DFT results

hybrid DFT (HSE06) gives Li and Al co-doped wurtzite ZnO (4.17% and 4.17% of cation sites, respectively) (stress-free, one quasi-random Zn44Li2Al2O48 cell, single domain) (remark: the same calculation in r2SCAN+rVV10 missed its lab check) a d33 of 9.9 pm/V, a d31 of -4.7 pm/V, a d15 of -9.8 pm/V and a piezoelectric strain coefficient d33,f of a laterally clamped film, along c of 5.43 pm/V.